Within transition-state theory on optB88-vdW//r²SCAN+rVV10, the reaction [C2H3O2]* + WF6 → F* + [C2H3O2]WF5 at a full inhibitor layer of acetic acid (bound by AcOH + OH* → C2H3O2* + H2O; 3.4 per nm²), less one molecule per cell, on OH-terminated amorphous SiO₂ (4.1 OH nm⁻²) (1.45 nm² supercell, gas pressure 10 Pa) (remark: not checked against measurements; an unconfirmed saddle; one patch of a glass that a learned potential made; the slab has a lower form; with estimated vibrations) is found to have a log10 k_fwd (k_fwd in s⁻¹, adsorbed reactant) at 400 °C of 3.4.
The reaction BuPO3H2 → O2P(OH)Bu* + H* (by O-H scission, opening one of the surface's Si-Si bonds; BuPO3H2 = butylphosphonic acid) on Si(100)-2×1:H, with a single H on every dimer atom (1.18 nm² supercell, gas pressure 10 Pa) was studied in transition-state theory on ωB97M-V//r²SCAN+rVV10 (remark: r2SCAN+rVV10 missed its lab check on sticking probabilities; a lower path may exist; with estimated vibrations), where its log10 k_fwd (k_fwd in s⁻¹, adsorbed reactant) at 250 °C equals 1.0.